Relaxed structures from a DFT study of an O vacancy near the interface of nitrided SiO2 on 4H-SiC(11-20)

They can include metastable forms and reference structures, such as a clean host or a free molecule. Learned potentials proposed many of the starting structures, and made any amorphous part.

A periodic cell (C136H8N24O119Si214), relaxed in HSE06:
501
Lattice="10.6618 10.0772 0 -10.6618 10.0772 0 0.2082 1.0451 27.3764" pbc="T T T"
Si -8.029 10.248 0.616
Si 2.633 10.248 0.616
C -7.94 12.209 0.582
C 2.722 12.209 0.584
Si 0.948 2.883 0.657
Si -0.711 5.389 0.691
Si -4.462 7.818 0.728
Si 6.198 7.817 0.727
C -4.359 9.692 0.718
C 6.302 9.691 0.72
Si -2.648 10.485 0.737
Si 8.012 10.484 0.742
Si 0.949 12.961 0.657
Si -0.712 15.467 0.693
Si 4.589 5.284 0.8
Si 0.941 7.843 0.786
Si -4.401 12.931 0.804
Si 6.262 12.931 0.806
Si 4.59 15.362 0.801
Si 0.941 17.92 0.788
N -4.452 4.604 0.919
N 0.872 4.643 0.869
N -6.031 7.036 0.927
N 4.629 7.035 0.927
N -0.645 7.136 0.916
N -9.655 9.605 0.871
N 1.007 9.604 0.87
N -2.817 12.231 0.931
N 7.845 12.229 0.933
N -4.453 14.681 0.918
N 0.872 14.721 0.869
N -0.645 17.214 0.918
C 0.038 2.127 2.147
C -1.729 4.668 2.133
C -7.043 9.658 2.14
C 3.619 9.658 2.14
C 0.038 12.205 2.147
C -1.729 14.746 2.134
Si 0.075 0.238 2.186
Si -1.753 2.777 2.192
C 3.579 4.64 2.235
Si -3.498 5.284 2.213
Si 1.816 5.272 2.217
C -3.453 7.171 2.164
C 1.878 7.152 2.232
C 7.208 7.171 2.164
Si -7.013 7.751 2.223
Si -1.678 7.798 2.192
Si 3.649 7.751 2.222
C -1.699 9.701 2.163
C 8.963 9.701 2.167
Si -5.286 10.34 2.214
Si 0.075 10.315 2.185
Si 5.375 10.34 2.216
Si -7.083 12.821 2.216
Si 3.579 12.821 2.219
Si -1.753 12.855 2.191
C 3.579 14.718 2.236
Si 1.816 15.35 2.217
Si -3.499 15.361 2.213
C 1.878 17.23 2.234
Si -1.679 17.875 2.194
C -5.32 12.222 2.262
C 5.342 12.222 2.264
Si 0.915 2.751 3.732
Si -0.841 5.282 3.732
Si -4.362 7.797 3.741
Si 6.3 7.797 3.742
C -4.375 9.69 3.738
C 6.286 9.689 3.74
Si -7.944 10.294 3.72
Si -2.594 10.325 3.74
Si 2.718 10.294 3.72
Si 8.068 10.325 3.743
C -7.972 12.193 3.737
C 2.689 12.193 3.739
Si 0.915 12.828 3.733
Si -0.842 15.36 3.734
C 0.932 4.643 3.758
C -4.379 4.66 3.77
Si 4.494 5.273 3.772
C -6.142 7.174 3.778
C -0.83 7.183 3.758
C 4.52 7.174 3.777
Si 0.958 7.793 3.762
C -9.724 9.685 3.751
C 0.938 9.686 3.75
C -2.601 12.227 3.761
C 8.061 12.227 3.762
Si -4.392 12.843 3.774
Si 6.269 12.843 3.775
C -4.378 14.737 3.771
C 0.932 14.721 3.759
Si 4.493 15.35 3.773
C -0.83 17.26 3.76
Si 0.958 17.87 3.764
Si 0.058 0.238 5.29
C 0.047 2.131 5.282
Si -1.725 2.76 5.297
C -1.724 4.65 5.278
C 3.602 4.639 5.297
Si -3.498 5.282 5.297
Si 1.826 5.272 5.291
C -3.485 7.176 5.281
C 1.843 7.169 5.293
C 7.177 7.176 5.283
Si -7.042 7.795 5.298
Si -1.712 7.799 5.291
Si 3.621 7.795 5.298
C -7.049 9.684 5.27
C -1.718 9.688 5.281
C 3.613 9.684 5.271
C 8.944 9.688 5.284
Si -5.269 10.315 5.278
Si 0.058 10.315 5.289
Si 5.392 10.315 5.28
C -5.283 12.21 5.296
C 0.047 12.209 5.283
C 5.378 12.209 5.297
Si -7.065 12.826 5.281
Si -1.725 12.838 5.297
Si 3.597 12.826 5.283
C -1.724 14.727 5.279
C 3.602 14.716 5.298
Si 1.825 15.349 5.292
Si -3.498 15.36 5.298
C 1.843 17.246 5.295
Si -1.712 17.876 5.293
Si 0.938 2.754 6.82
C -4.39 4.647 6.829
C 0.94 4.643 6.825
Si -0.832 5.278 6.818
Si 4.496 5.275 6.829
C -6.157 7.171 6.832
C -0.824 7.172 6.822
C 4.505 7.171 6.832
Si -4.382 7.797 6.815
Si 0.951 7.795 6.823
Si 6.28 7.797 6.817
C -9.716 9.683 6.831
C -4.386 9.685 6.815
C 0.946 9.684 6.829
C 6.276 9.685 6.818
Si -7.942 10.315 6.817
Si -2.609 10.318 6.82
Si 2.72 10.315 6.818
Si 8.053 10.318 6.822
C -7.948 12.208 6.823
C -2.617 12.212 6.832
C 2.713 12.207 6.825
C 8.044 12.212 6.832
Si -4.394 12.836 6.827
Si 0.938 12.832 6.821
Si 6.268 12.836 6.828
C -4.389 14.725 6.832
C 0.939 14.72 6.827
Si -0.833 15.356 6.82
Si 4.495 15.352 6.829
C -0.825 17.25 6.825
Si 0.95 17.872 6.825
C -3.49 7.172 8.344
C 7.173 7.173 8.348
Si -5.276 10.318 8.348
C 0.049 2.129 8.357
Si -1.727 2.755 8.367
C -1.725 4.644 8.354
C 3.605 4.645 8.361
Si -3.499 5.279 8.358
Si 1.83 5.275 8.357
C 1.841 7.17 8.351
Si -7.047 7.796 8.365
Si -1.715 7.795 8.352
Si 3.615 7.796 8.365
C -7.053 9.685 8.357
C -1.718 9.684 8.356
C 3.609 9.686 8.358
C 8.943 9.684 8.359
Si 0.057 10.314 8.37
Si 5.386 10.317 8.352
C -5.284 12.212 8.355
C 0.049 12.207 8.358
C 5.377 12.211 8.356
Si -7.06 12.833 8.363
Si -1.727 12.833 8.368
Si 3.602 12.833 8.366
C -1.725 14.721 8.358
C 3.604 14.722 8.362
Si -3.498 15.357 8.363
Si 1.829 15.352 8.36
C 1.841 17.247 8.354
Si -1.715 17.872 8.356
Si 0.057 20.391 8.372
Si 0.93 2.749 9.897
C -4.391 4.647 9.89
C 0.937 4.638 9.889
Si -0.838 5.271 9.892
Si 4.498 5.278 9.892
C -6.15 7.174 9.899
C -0.82 7.167 9.88
C 4.512 7.175 9.9
Si -4.375 7.797 9.877
Si 0.957 7.791 9.883
Si 6.287 7.797 9.882
C -9.715 9.68 9.92
C -4.384 9.686 9.875
C 0.947 9.681 9.917
C 6.278 9.685 9.882
Si -7.939 10.312 9.903
Si -2.608 10.316 9.893
Si 2.722 10.312 9.905
Si 8.054 10.315 9.896
C -7.952 12.207 9.905
C -2.621 12.21 9.906
C 2.709 12.208 9.911
C 8.039 12.209 9.905
Si -4.397 12.838 9.887
Si 0.93 12.827 9.9
Si 6.263 12.836 9.888
C -4.39 14.726 9.899
C 0.936 14.716 9.893
Si -0.84 15.349 9.897
Si 4.497 15.354 9.892
C -0.821 17.244 9.885
Si 0.957 17.868 9.888
C 0.037 2.122 11.429
C -1.74 4.636 11.432
C 3.618 4.652 11.424
Si -3.512 5.28 11.424
Si 1.832 5.263 11.417
C -3.481 7.177 11.401
C 1.853 7.169 11.4
C 7.18 7.179 11.409
Si -7.028 7.793 11.443
Si -1.696 7.795 11.411
Si 3.632 7.794 11.442
C -7.049 9.69 11.445
C -1.722 9.688 11.431
C 3.612 9.691 11.448
C 8.94 9.687 11.435
Si -5.263 10.32 11.406
Si 5.397 10.32 11.413
C -5.282 12.222 11.415
C 0.04 12.202 11.433
C 5.378 12.22 11.418
Si -7.072 12.837 11.445
C -1.741 14.714 11.441
C 3.617 14.73 11.427
Si 1.832 15.34 11.422
Si -3.513 15.36 11.438
C 1.854 17.247 11.408
Si -1.695 17.872 11.418
Si -1.745 2.742 11.452
Si 0.054 10.305 11.467
Si -1.744 12.82 11.456
Si 3.59 12.838 11.453
Si 0.055 20.38 11.471
Si -0.819 5.279 12.939
C -0.77 7.165 12.935
C -4.366 9.689 12.942
Si -0.822 15.357 12.949
C -0.765 17.244 12.944
Si 0.886 2.713 12.992
C 0.926 4.617 12.956
Si 4.475 5.282 12.985
C -6.102 7.166 13.004
C 4.555 7.166 13.007
Si -4.338 7.793 12.957
Si 0.997 7.784 12.951
Si 6.32 7.796 12.963
C 6.294 9.692 12.957
Si -7.955 10.33 12.989
Si -2.589 10.295 12.998
Si 2.702 10.333 12.99
Si 8.073 10.296 13.001
C -8.002 12.212 13.014
C -2.646 12.2 13.03
C 2.665 12.218 13.033
C 8.018 12.199 13.027
Si -4.416 12.845 12.97
Si 0.888 12.793 13
Si 6.248 12.838 12.971
C -4.4 14.736 13.021
C 0.927 14.698 12.966
C 6.265 14.73 12.996
Si 4.481 15.361 12.984
Si 1.005 17.861 12.964
C 0.949 9.673 13.062
C 0.952 19.749 13.071
N -3.33 7.134 14.247
N 2.012 7.096 14.21
N -5.448 12.215 14.238
N 2.03 17.178 14.226
N -0.09 1.999 14.306
N 3.479 4.609 14.285
N -1.648 9.573 14.329
N 9.012 9.578 14.335
N -0.092 12.075 14.308
N 5.225 12.205 14.251
N 3.491 14.696 14.296
N -3.33 17.222 14.254
Si -3.417 5.378 14.434
Si 1.877 5.364 14.385
Si -1.721 7.812 14.409
Si 5.335 10.442 14.377
Si -5.315 10.455 14.357
Si -7.034 12.934 14.444
Si 1.884 15.445 14.392
Si -1.72 17.894 14.413
Si -1.669 2.764 14.516
C -1.664 4.666 14.524
Si -7.058 7.819 14.472
Si 3.579 7.816 14.465
C -7.01 9.684 14.464
C 3.637 9.681 14.462
Si -1.672 12.84 14.521
Si 3.645 12.945 14.464
C -1.672 14.745 14.537
Si -3.428 15.47 14.469
Si -0.063 10.323 14.55
Si -0.062 20.404 14.557
H -7.519 10.039 15.368
H 3.125 10.031 15.367
O -4.321 10.127 15.576
O 6.262 10.051 15.63
O 0.913 5.155 15.701
O -1.018 7.11 15.72
O 0.914 15.238 15.705
O -1.02 17.189 15.725
O -4.214 4.935 15.762
H -2.247 12.346 15.79
H 8.414 12.349 15.786
O -4.203 15.117 15.845
Si -0.683 5.503 15.89
O -6.441 7.349 15.901
O 4.138 7.329 15.901
Si -0.683 15.582 15.895
O -7.558 12.537 15.954
O 3.155 12.606 15.998
O 0.448 9.893 16.065
O 0.44 19.98 16.079
O 4.057 4.62 17.013
O 4.151 14.766 17.109
Si 6.433 9.866 17.193
Si -4.251 10.077 17.159
Si 5.741 15.088 17.191
Si -5.077 15.247 17.196
O -1.121 5.071 17.384
Si 4.718 7.293 17.416
Si -5.966 7.592 17.425
Si -7.383 13.341 17.368
Si 3.32 13.419 17.409
O -1.121 15.154 17.39
O 7.938 9.455 17.542
O -5.446 9.107 17.645
O -2.849 9.449 17.589
O 5.469 8.693 17.712
Si 0.586 9.928 17.696
O -4.276 11.58 17.713
Si 0.558 20.031 17.711
O -4.798 6.517 17.758
O 6.2 11.277 17.889
O 1.853 3.527 18.045
O 0.527 11.472 18.132
O 1.882 13.682 18.063
O 6.412 13.952 18.119
O 0.373 1.407 18.156
O 1.991 9.288 18.189
O -8.665 9.428 18.23
O -4.397 14.218 18.262
O 3.516 7.205 18.508
O -6.475 12.58 18.483
O 4.174 12.626 18.541
O 3.477 17.417 18.453
O -0.557 9.166 18.57
O -0.511 19.186 18.606
Si 5.785 12.581 18.703
Si -4.868 12.722 18.673
Si 0.905 2.65 19.015
Si -0.801 5.025 18.964
Si -2.106 9.336 19.008
Si 8.594 9.302 19.004
Si 0.955 12.744 19.001
Si -0.791 15.083 18.965
O 0.443 6.008 19.312
Si 2.799 8.416 19.3
Si -7.891 8.503 19.317
O 0.445 16.071 19.323
O -0.389 3.529 19.41
O -0.379 13.574 19.372
O -2.749 18.095 19.72
O -2.747 8.069 19.779
O -2.054 5.526 19.867
O -2.375 10.635 19.945
O -2.044 15.567 19.882
O 3.967 9.281 20.006
O 8.307 10.582 19.964
O -6.715 9.317 20.057
O 6.343 12.434 20.196
O -4.339 12.463 20.161
O -8.894 12.278 20.298
O 1.791 12.318 20.307
O 1.827 7.857 20.472
O 1.796 17.968 20.457
Si 0.676 6.765 20.727
Si -2.216 6.894 20.74
Si 0.669 16.856 20.722
Si -2.222 16.95 20.728
Si -3.456 11.344 20.928
Si 7.222 11.298 20.943
O -0.74 7.403 21.2
O -0.756 17.48 21.194
Si 4.567 9.782 21.417
O -4.524 10.216 21.418
O 6.146 10.166 21.406
Si -6.098 9.819 21.455
Si 2.361 11.932 21.749
O -6.931 11.147 21.801
O 3.74 11.117 21.753
Si -8.327 11.935 21.754
O 1.033 5.706 21.903
O 1.04 15.812 21.907
O -3.18 6.653 22.006
O -3.197 16.734 21.988
O -2.62 12.099 22.093
O 8.045 12.061 22.115
O -6.335 8.641 22.534
O 4.317 8.618 22.509
O -9.482 11.06 22.487
O 1.196 11.068 22.481
O -8.01 13.253 22.642
O -0.98 4.125 22.663
O 2.703 13.234 22.651
O -0.979 14.229 22.665
O -3.657 14.342 22.926
O 7.009 14.332 22.926
Si -2.345 3.295 23.036
Si -2.342 13.392 23.033
Si 0.182 5.165 23.172
Si 0.192 15.259 23.173
Si -3.809 5.834 23.269
Si -3.813 15.92 23.265
O -5.345 6.349 23.526
O 5.314 6.35 23.529
Si -5.715 7.92 23.833
Si 4.939 7.922 23.822
O -0.472 6.381 23.983
O -0.453 16.47 23.998
O -4.263 8.556 24.071
O 6.391 8.562 24.062
Si -9.647 10.862 24.082
Si 1.018 10.869 24.074
Si 2.318 3.404 24.206
Si 2.334 13.478 24.204
O 1.225 14.632 24.232
O 1.206 4.555 24.251
O -0.535 10.764 24.43
O 10.126 10.755 24.443
O -8.776 9.602 24.548
O 1.882 9.606 24.546
O -2.963 6.017 24.648
O -2.105 12.881 24.557
O 8.555 12.877 24.565
O -2.954 16.103 24.635
O -9.014 12.151 24.827
O 1.649 12.156 24.826
O -3.101 10.537 25.031
O 7.553 10.538 25.035
Si -1.558 6.678 25.119
O -6.663 8.248 25.118
O -1.77 8.277 25.065
O 3.995 8.256 25.107
O -7.064 13.832 25.11
O 3.606 13.831 25.115
Si -1.554 16.764 25.121
O -1.777 18.361 25.064
Si -3.226 8.95 25.214
Si 7.426 8.951 25.211
Si -1.778 11.438 25.194
Si 8.881 11.433 25.201
Si -7.818 9.184 25.778
Si 2.841 9.189 25.774
O -1.124 6.139 26.584
O -3.752 8.413 26.636
O 6.899 8.412 26.632
O -7.275 10.497 26.627
O 3.386 10.499 26.626
Si -6.619 14.075 26.64
Si 4.045 14.074 26.645
O -1.129 16.222 26.587
H 0.417 3.619 26.797
O 1.896 8.377 26.807
O -1.502 11.428 26.781
O 9.158 11.422 26.787
H 0.419 13.699 26.796
O 1.895 18.453 26.81
O 4.114 5.622 26.868
O -5.07 13.554 26.852
O 5.593 13.553 26.856
O 4.115 15.699 26.87
H -4.691 11.082 27.204
H 5.971 11.082 27.206
